1. amorphous In-Ga-Zn-O (In:Ga:Zn = 1:3:2), O atom (bonded to 2 Ga and 1 Zn at 1.83 to 2.00 Å), undefected host, quenched structure no. 4: r2SCAN meta-GGA (remark: such values missed their lab check; a learned potential made the glass) quadrupole coupling C_Q of ¹⁷O 5.66 MHz, field-gradient asymmetry η 0.32
2. amorphous In-Ga-Zn-O (In:Ga:Zn = 2:1:2), O atom (bonded to 1 In and 3 Zn at 1.95 to 2.17 Å), undefected host, quenched structure no. 3: r2SCAN meta-GGA (remark: such values missed their lab check; a learned potential made the glass) quadrupole coupling C_Q of ¹⁷O 1.09 MHz, field-gradient asymmetry η 0.62
3. amorphous In-Ga-Zn oxide (In:Ga:Zn = 10:1:1), O atom (bonded to 3 In and 1 Zn; 2.70 Å from the defect) at interstitial H (charge -1; as a hydroxyl; nearest metals In at 2.6 Å, Zn at 2.6 Å, In at 2.7 Å, In at 2.8 Å and Zn at 2.9 Å): HSE06 on r2SCAN geometries (remark: such values missed their lab check; a learned potential made the glass; it may ionize in a larger cell; metals trap two of the electrons, and in HSE06 such forms are almost never as stable as charge +1) quadrupole coupling C_Q of ¹⁷O -2.10 MHz
4. amorphous InGaZnO<sub>4</sub>, O atom (bonded to 1 Ga and 2 Zn; 3.01 Å from the defect) at interstitial H (charge -1; as H on metal; nearest metals Ga at 1.7 Å, Zn at 1.7 Å, Ga at 3.0 Å, In at 3.3 Å and Ga at 3.4 Å): r2SCAN meta-GGA (remark: such values missed their lab check; a learned potential made the glass; the structure isn't a minimum in HSE06; usually not the lowest form at this charge) quadrupole coupling C_Q of ¹⁷O 4.92 MHz, field-gradient asymmetry η 0.54